* tetragonal Ti4EuBa3O10 (I4/mmm): PBEsol lattice constant a 5.560 Å, lattice constant c 16.01 Å, density 6.144 g/cm³, mean distance to the nearest neighbour 2.131 Å
* V2CAs2 (R-3m), +1.5% biaxial strain in the (0001) plane: rev-vdW-DF2 (remark: doubtful: the average over energy may be far from the value at the Fermi level itself, and can even change the other way) density of states within about 0.2 eV of the Fermi level 0.692 states/eV per atom
* orthorhombic Pd5Co (Amm2): PET-OMat-S (machine-learned potential) volume 14.8 Å³/atom
* trigonal Ga2In4Se5S (P3m1), at 4 GPa: HSE06+D3 volume 24.7 Å³/atom